First-principles data

r2SCAN+SOC gives Hf3W3C5 (space group Cm) a density of states within about 0.4 eV of the Fermi level of 0.345 states/eV per atom.
GGA-PBEsol gives Co5Ge2Si3 (space group No. 12) a formation energy of -0.35 eV per atom.
GGA-PBEsol gives a neutral Mg vacancy (V_Mg) in MgSe2Sr (space group No. 166) (in-plane biaxial strain of -1.5%, (0001) orientation (pseudocubic {111}), 28-atom simulation cell) a theoretical gap between filled and empty levels of 0.000 eV.
PW91 predicts that CoN (110) (space group No. 216) (9.0-Å-thick slab) has a work function of 5.13 eV.
PBE+D3(BJ) predicts that HfS4Sn (space group No. 164) has a lattice constant a of 3.636 Å and a lattice constant c of 11.59 Å.
SevenNet-0 (machine-learned potential) gives Ga5PAs2Sb2 (space group R3m) a volume of 25.4 Å³ per atom.
PBE0@PBE predicts that Cd2IP (11-20) (space group No. 156) (4.3-Å-thick slab) has an electron affinity of 2.78 eV.
GGA-PBEsol gives N replacing O (N_O) (next to 1 Al and 2 Ga) in AlGaO3 (space group No. 4) (doped with 16.7% nitrogen) a net spin moment of the cell of 1 μB and a largest spin moment on one atom of 0.538 μB.